First-principles data

We ran rev-vdW-DF2 on GeIn₂SnTe₅ (space group R3m) (lattice fixed to that of SnGeBi₂Te₅) and found that its mean distance to the nearest neighbour is 2.972 Å and its mean distance from the In site to its 6 nearest neighbours is 3.077 Å.
We ran PBEsol on WTi3O8 (space group C222) (+3% biaxial strain in the (010) plane, other dimensions held) and found that its mean distance to the nearest neighbour is 1.965 Å, its shortest distance from O to its first shell of neighbours is 1.938 Å and its longest distance from O to its first shell of neighbours is 2.090 Å.